{"compound": "MoTe2", "space_group": "P63/mmc, hexagonal", "method": "HSE06+D3", "magnetic moment [Bohr magnetons per atom]": 0.0}
{"compound": "α-PbO2-type SnO2", "space_group": "Pbcn", "method": "HSE06", "formation energy per atom [eV atom⁻¹]": -1.7, "measured": "SnO2 (rutile, P42/mnm): formation enthalpy -138.8 kcal/mol"}